DFT results

## L12 CrPd₃, +4.5% shear strain between [110] and [001]
DFT-LDA results
remark: not the ground state
D(E) averaged from about 0.2 eV below to about 0.2 eV above EF: 1.402 states/eV per atom
avg. Fermi velocity vF: 2.426 10⁵ m/s
spin polarisation near the Fermi level: 60.16 %
maximum local spin moment: 2.560 μB

## rock-salt TiC (space group Fm-3m), +1.5% uniaxial strain along [001]
AM05 results
D(E) averaged from about 0.2 eV below to about 0.2 eV above EF: 0.151 states/eV per atom
avg. Fermi velocity vF: 5.578 10⁵ m/s
Drude plasma energy ħω_p averaged over directions: 3.595 eV
basal-plane Drude plasma energy ħω_p: 3.595 eV
Drude plasma energy ħω_p along the c axis: 3.594 eV
⟨ρλ⟩ (orientational average): 23.23 10⁻¹⁶ Ω m²

## ZrNbMo (space group Imma)
optB86b-vdW results
D(E) averaged from about 0.2 eV below to about 0.2 eV above EF: 1.049 states/eV per atom

## ThCr2Si2-type Co₂Si₂Sr, -1% biaxial strain in the (001) plane
r2SCAN+rVV10 results
D(E) averaged from about 0.2 eV below to about 0.2 eV above EF: 0.312 states/eV per atom
total energy per atom referenced to zero strain: 2.343 meV/atom
mean in-plane stress (negative in compression): -2.216 GPa

## HfTaMo2 (space group Fm-3m)
SCAN results
D(E) averaged from about 0.2 eV below to about 0.2 eV above EF: 1.109 states/eV per atom
avg. Fermi velocity vF: 5.549 10⁵ m/s

## HfZr3Pd2 (space group P4mm)
WC results
D(E) averaged from about 0.2 eV below to about 0.2 eV above EF: 0.710 states/eV per atom

## BaNiRhGe2 (space group I-4m2)
optB86b-vdW results
D(E) averaged from about 0.2 eV below to about 0.2 eV above EF: 0.684 states/eV per atom

## monoclinic AlZn₃ (space group C2/m, no. 12), +2% biaxial strain in the (010) plane, other dimensions held
optB88-vdW results
D(E) averaged from about 0.2 eV below to about 0.2 eV above EF: 0.302 states/eV per atom
avg. Fermi velocity vF: 13.62 10⁵ m/s

## C15b CaMgNi₄
OFR2 results
D(E) averaged from about 0.2 eV below to about 0.2 eV above EF: 1.057 states/eV per atom

## V8Rh (space group I4/mmm), +2.4% uniaxial strain along [001]
r2SCAN meta-GGA results
D(E) averaged from about 0.2 eV below to about 0.2 eV above EF: 1.072 states/eV per atom
total energy per atom referenced to zero strain: 4.306 meV/atom
stress along the uniaxial loading direction (positive for tension): 5.049 GPa

## hexagonal copper nitride (Cu₃N) (space group P6₃22, no. 182), on the lattice of Ni3N
v2-sregTM results
D(E) averaged from about 0.2 eV below to about 0.2 eV above EF: 0.364 states/eV per atom

## rhombohedral HfNbO₆Pb₂ (space group R3m, no. 160)
SOGGA results
D(E) averaged from about 0.2 eV below to about 0.2 eV above EF: 0.417 states/eV per atom